Calculated properties

* isolated system of one neutral silicon atom and one neutral thallium atom, lowest electronic state found, spin-unrestricted: scalar-relativistic r2SCAN ⟨S²⟩ at 1.2 Å 0.76, ⟨S²⟩ at 1.3 Å 0.76, ⟨S²⟩ at 1.4 Å 0.76, ⟨S²⟩ at 1.5 Å 0.76, ⟨S²⟩ at 1.6 Å 0.76, ⟨S²⟩ at 1.8 Å 0.76
* isolated system of one neutral calcium atom and one neutral osmium atom, lowest electronic state found, spin-unrestricted: scalar-relativistic r2SCAN ⟨S²⟩ at 2.2 Å 2.08
* isolated system of one neutral sodium atom and one neutral gallium atom, lowest electronic state found, spin-unrestricted: scalar-relativistic r2SCAN ⟨S²⟩ at 0.45 Å 2.01, ⟨S²⟩ at 0.5 Å 2.01, ⟨S²⟩ at 0.6 Å 0.00, ⟨S²⟩ at 0.7 Å 6.00, ⟨S²⟩ at 0.8 Å 2.04, ⟨S²⟩ at 0.9 Å 2.02
* an isolated pair of neutral Ca and Ba atoms, lowest electronic state found, spin-unrestricted: scalar-relativistic r2SCAN (remark: the basis may hold a barely bound electron too tightly) ⟨S²⟩ at 0.6 Å 2.01
* Zn–Zn pair (neutral atoms, isolated), lowest electronic state found, spin-unrestricted: scalar-relativistic r2SCAN ⟨S²⟩ at 1.2 Å 2.01, ⟨S²⟩ at 1.3 Å 2.01, ⟨S²⟩ at 1.4 Å 2.01, ⟨S²⟩ at 1.5 Å 0.00, ⟨S²⟩ at 1.6 Å 0.00, ⟨S²⟩ at 1.8 Å 0.00
* an isolated pair of neutral Mg and Ba atoms, lowest electronic state found, spin-unrestricted: scalar-relativistic r2SCAN ⟨S²⟩ at 1.1 Å 2.38, ⟨S²⟩ at 1.2 Å 2.19, ⟨S²⟩ at 1.3 Å 2.05, ⟨S²⟩ at 1.4 Å 2.05, ⟨S²⟩ at 1.5 Å 2.06, ⟨S²⟩ at 1.6 Å 2.06
* isolated system of one neutral scandium atom and one neutral cobalt atom, lowest electronic state found, spin-unrestricted: scalar-relativistic r2SCAN ⟨S²⟩ at 0.5 Å 2.06, ⟨S²⟩ at 0.6 Å 0.00, ⟨S²⟩ at 0.7 Å 0.00, ⟨S²⟩ at 0.8 Å 0.00, ⟨S²⟩ at 0.9 Å 0.00, ⟨S²⟩ at 1 Å 0.00
* isolated system of one neutral beryllium atom and one neutral bromine atom, lowest electronic state found, spin-unrestricted: scalar-relativistic r2SCAN ⟨S²⟩ at 0.1 Å 0.76, ⟨S²⟩ at 0.125 Å 0.76, ⟨S²⟩ at 0.15 Å 0.76, ⟨S²⟩ at 0.2 Å 0.76, ⟨S²⟩ at 0.25 Å 0.76, ⟨S²⟩ at 0.3 Å 0.76
* isolated system of one neutral sodium atom and one neutral scandium atom, lowest electronic state found, spin-unrestricted: scalar-relativistic r2SCAN ⟨S²⟩ at 0.9 Å 2.13, ⟨S²⟩ at 1 Å 1.00, ⟨S²⟩ at 1.1 Å 1.00, ⟨S²⟩ at 1.2 Å 1.01, ⟨S²⟩ at 1.3 Å 2.08, ⟨S²⟩ at 1.4 Å 2.07
* an isolated pair of neutral Ar and Sn atoms, lowest electronic state found, spin-unrestricted: scalar-relativistic r2SCAN ⟨S²⟩ at 0.6 Å 2.03, ⟨S²⟩ at 0.7 Å 2.01, ⟨S²⟩ at 0.8 Å 2.01, ⟨S²⟩ at 0.9 Å 2.01, ⟨S²⟩ at 1 Å 2.01, ⟨S²⟩ at 1.1 Å 2.01
* an isolated pair of neutral Fe and Hg atoms, lowest electronic state found, spin-unrestricted: scalar-relativistic r2SCAN ⟨S²⟩ at 0.8 Å 0.00, ⟨S²⟩ at 0.9 Å 0.00, ⟨S²⟩ at 1 Å 0.67, ⟨S²⟩ at 1.1 Å 6.01, ⟨S²⟩ at 1.2 Å 6.01, ⟨S²⟩ at 1.3 Å 6.01
* isolated system of one neutral titanium atom and one neutral gallium atom, lowest electronic state found, spin-unrestricted: scalar-relativistic r2SCAN ⟨S²⟩ at 0.6 Å 3.77, ⟨S²⟩ at 0.7 Å 3.77, ⟨S²⟩ at 0.8 Å 3.77, ⟨S²⟩ at 0.9 Å 3.77, ⟨S²⟩ at 1 Å 3.78, ⟨S²⟩ at 1.1 Å 0.77